Calculated properties

rSCAN predicts that the Al_{Sn} defect (next to 4 Ge) in trigonal SnGeSi (P3m1) (1 in 8) (remark: doubtful: it includes the strain energy of another functional's geometry) has a substitutional energy of -0.2 eV.

r2SCAN meta-GGA predicts that the S_{N} defect (next to 1 In, 3 Sc and 2 Y) in tetragonal YSc2InN4 (I-4m2) (1 in 16) has a substitutional energy of 1.4 eV.

PET-OMat-S (machine-learned potential) gives the Sr_{K} defect in rhombohedral KNbO3 (1 in 7) a substitutional energy of -2.3 eV.

PET-OMAD-S+D3(BJ) (machine-learned potential) predicts that P substituting for C (site 1 of 2) in 4H-SiC (P63mc) (1 in 16) has a substitutional energy of 1.7 eV.

DFT (PBEsol) predicts that the Si_{Al} defect (site 1 of 2) in monoclinic In5Al2P7 (Cm) (1 in 6) has a substitutional energy of 1.7 eV.

DFT (PBEsol) predicts that the Cd_{Ga} defect in rhombohedral ordered ScIn0.5Ga0.5O3 (R3) (1 in 4) has a substitutional energy of 3.9 eV.

DFT (PBEsol) gives the Ga_{B} defect in AlB2-type HfB2 (1 in 16) a substitutional energy of 3.2 eV.

DFT (PBEsol) predicts that the Si_{Al} defect in zinc-blende AlAs (1 in 16) (remark: doubtful: it includes the strain energy of another functional's geometry) has a substitutional energy of 1.9 eV.

SevenNet-0 (machine-learned potential) predicts that the Ce_{La} defect in orthorhombic LaMnSi2 (Cmcm) (under -1% of biaxial strain in the (010) plane, 1 in 8) has a substitutional energy of -0.1 eV.

MACE-MPA-0 (machine-learned potential) predicts that the In_{Si} defect in tetragonal PbSiC2 (P-4m2) (1 in 8) has a substitutional energy of 2.7 eV.

DFT (PBE) gives S substituting for As (site 1 of 2) in Al5PAs2Sb2 (P1) (1 in 6) a substitutional energy of 0.3 eV.

PET-MAD-S 1.6 (machine-learned potential) gives the Ge_{Ga} defect (site 2 of 4) in monoclinic Ga4Al2As5N (Pm) (1 in 8) a substitutional energy of 0.9 eV.

DFT-LDA gives the Bi_{Sn} defect in monoclinic TiSn2S6 (C2/m) (1 in 6) a substitutional energy of 1.0 eV.

DFT-LDA gives the Y_{Hf} defect in orthorhombic HfZrC (Pmn21) (1 in 8) a substitutional energy of 1.1 eV.

PBE+D3 predicts that As substituting for Te in Hg4Te3S (P-43m) (1 in 12) (remark: doubtful: it includes the strain energy of another functional's geometry) has a substitutional energy of 0.7 eV.

DFT (PBEsol) gives Se substituting for N (site 3 of 6) in GaAlN2 (P3m1) (1 in 24) (remark: doubtful) a substitutional energy of 4.8 eV.